First-principles data

TiTa2S4 (C2/m) was studied in r2SCAN meta-GGA, where its elastic tensor component C11 equals 179 GPa, its elastic tensor component C12 equals 58.6 GPa, its elastic tensor component C13 equals 61.4 GPa, its elastic tensor component C22 equals 193 GPa, its elastic tensor component C23 equals 89.2 GPa and its elastic tensor component C33 equals 211 GPa.
Within r2SCAN meta-GGA, hexagonal BaNiAl9 (P6_3/mmc, #194) is found to have an elastic tensor component C11 of 114 GPa, an elastic tensor component C12 of 40.8 GPa, an elastic tensor component C13 of 51.5 GPa, an elastic tensor component C33 of 168 GPa and an elastic tensor component C44 of 58.0 GPa.